Simulation summary

the SiH2(NCO)⁺ + H + 2e⁻ channel in electron ionization of gaseous SiH3(NCO) was studied in ωB97M-V//ωB97X-D3(BJ) (remark: not checked against measurements), where its minimum energy thermochemically required for the reaction at 0 K equals 11.37 eV.

Within a collision-limit estimate on PBE0-D3(BJ), the gas-phase reaction MgCp(NHMe) → MgCp + NHMe (remark: not checked against measurements) is found to have a log10 of the upper limit to the high-pressure-limit rate constant (s⁻¹) at 200 °C of -14.1, a log10 of the upper limit to the high-pressure-limit rate constant (s⁻¹) at 300 °C of -8.5 and a log10 of the upper limit to the high-pressure-limit rate constant (s⁻¹) at 400 °C of -4.6.